Sn3PtS4Se4 (P1), neutral missing S atom (v_S) (site 2 of 4), 24 atoms per supercell, pure elements as reference by PET-OMAD-S+D3(BJ) (machine-learned potential) => E_f 2.17 eV
2H-WS2 (P63/mmc), neutral W vacancy, 24-atom cell, W-rich by rev-vdW-DF2 => E_f 6.22 eV
PdNi3Se6 (R3), neutral Pd-on-Ni antisite (Pd_Ni) (site 3 of 3), 30 atoms per supercell, pure elements as reference by r2SCAN+rVV10 (remark: doubtful: it includes the strain energy of another functional's geometry) => E_f 0.03 eV
Li2SrSe2 (P-3m1), neutral missing Sr atom (v_Sr), 30 atoms per supercell, pure elements as reference by DFT (r2SCAN) => E_f 7.44 eV
BaCaGeS4 (P21/m), neutral Ca vacancy, 56-atom cell, from the pure elements by r2SCAN+SOC (remark: doubtful: it includes the strain energy of another functional's geometry) => E_f 7.45 eV
Cu2SnCl6, neutral Sn vacancy in a sheet, 36-atom cell, from the pure elements by PET-OMat-S+D3(BJ) (machine-learned potential) => E_f 2.87 eV
CaCu3S3 (R-3), neutral S interstitial, 28-atom cell, from the pure elements by DFT (r2SCAN) => E_f 1.34 eV
CaPdSeO6 (P312), neutral H interstitial (H_i), 27 atoms per supercell, pure elements as reference by hybrid DFT (HSE06) => E_f -0.39 eV
Na2Li2ZrO4 (C2/m), neutral missing Li atom (v_Li), 27 atoms per supercell, pure elements as reference by DFT (PBEsol) => E_f 4.35 eV
Sc5Pd2As (Fmmm), neutral Sc self-interstitial (Sc_i), 32 atoms per supercell, pure elements as reference by vdW-DF-cx (remark: doubtful: it includes the strain energy of another functional's geometry) => E_f 2.66 eV
BaLa8Ir4 (P-1), neutral Ir vacancy (site 1 of 2), 26-atom cell, from the pure elements by hybrid DFT (HSE06) (remark: doubtful: it includes the strain energy of another functional's geometry) => E_f 2.35 eV
Y8Sb3PTe4 (R-3m), neutral missing Y atom (v_Y) (next to 1 P, 2 Sb and 3 Te), 32 atoms per supercell, pure elements as reference by SevenNet-l3i5 (machine-learned potential) => E_f 1.88 eV
Hf3Cu6Ga5 (C2/m), neutral missing Hf atom (v_Hf) (12-fold site), 28 atoms per supercell, pure elements as reference by MACE-MPA-0 (machine-learned potential) => E_f 2.27 eV
MgZnO2 (Pmc21), neutral missing Mg atom (v_Mg), 32 atoms per supercell, pure elements as reference by SevenNet-0 (machine-learned potential) => E_f 7.69 eV
Nb2Zn3Ga (R-3m), neutral Ga-on-Nb antisite (Ga_Nb), 24 atoms per supercell, pure elements as reference by r2SCAN+SOC => E_f 2.03 eV
SrLaCuTe3 (P-1), neutral Sr vacancy, 36-atom cell, from the pure elements by DFT (r2SCAN) => E_f 4.86 eV
CuZrBr6 (C2), neutral missing Br atom (v_Br) (next to 1 Cu), 32 atoms per supercell, pure elements as reference by r2SCAN+D3(BJ) => E_f 1.24 eV
HfTi2C2N (I4mm), neutral missing C atom (v_C) (next to 4 Hf and 2 Ti), 30 atoms per supercell, pure elements as reference by optPBE-vdW (remark: doubtful: it includes the strain energy of another functional's geometry) => E_f 0.92 eV
WMo (R3), neutral W-on-Mo antisite (W_Mo) (14-fold site), 32-atom host supercell, Mo-rich regime by hybrid DFT (HSE06) (remark: doubtful: it includes the strain energy of another functional's geometry) => E_f -0.24 eV
Hg3Se2Te (Pmm2), neutral missing Se atom (v_Se) (site 2 of 3), 24 atoms per supercell, pure elements as reference by rev-vdW-DF2 (remark: doubtful: it includes the strain energy of another functional's geometry) => E_f 1.03 eV
Y2RhCoC (P4/mmm), neutral missing Co atom (v_Co), 30 atoms per supercell, pure elements as reference by DFT (PBEsol) => E_f 3.19 eV
Sc5Ga2Te (Fmmm), neutral missing Ga atom (v_Ga), 32 atoms per supercell, pure elements as reference by DFT (r2SCAN) => E_f 2.47 eV
Mo3Rh5 (Amm2), neutral Rh vacancy (site 1 of 3), 32-atom cell, Mo-rich by hybrid DFT (HSE06) (remark: doubtful: it includes the strain energy of another functional's geometry) => E_f 2.75 eV
Pb4SeTe3 (Pmmm), neutral O interstitial, 32-atom cell, from the pure elements by MACE-MPA-0 (machine-learned potential) => E_f -0.97 eV
PdNi2InSb (P3m1), neutral missing In atom (v_In), 30 atoms per supercell, pure elements as reference by hybrid DFT (HSE06) (remark: doubtful: it includes the strain energy of another functional's geometry) => E_f 3.07 eV
Li6NCl3 (P-3m1), neutral missing Li atom (v_Li) (next to 3 Li and 3 N), 40 atoms per supercell, pure elements as reference by hybrid DFT (HSE06) (remark: doubtful: it includes the strain energy of another functional's geometry) => E_f 1.90 eV
VW3 (Fm-3m), neutral W vacancy (next to 8 W), 32-atom cell, W-rich by DFT (PBEsol) => E_f 4.46 eV
Sc3GaO (P63/mmc), neutral O vacancy, 30-atom cell, from the pure elements by r2SCAN+rVV10 => E_f 6.65 eV
Ti7Al6 (R-3m), neutral missing Ti atom (v_Ti) (16-fold site), 52-atom host supercell, Ti-rich regime by r2SCAN+D3(BJ)-ATM => E_f 3.01 eV
Zr4O (R-3), neutral missing Zr atom (v_Zr) (14-fold site), 30-atom host supercell, Zr-rich regime by hybrid DFT (HSE06) (remark: doubtful: it includes the strain energy of another functional's geometry) => E_f 3.22 eV
Zr2PtNi3Si4 (P-4m2), neutral missing Zr atom (v_Zr), 40 atoms per supercell, pure elements as reference by DFT (PBEsol) => E_f 4.05 eV
CdSe (R3m), neutral missing Cd atom (v_Cd) (site 1 of 3), 42-atom host supercell, Cd-rich regime by DFT (PBEsol) => E_f 3.28 eV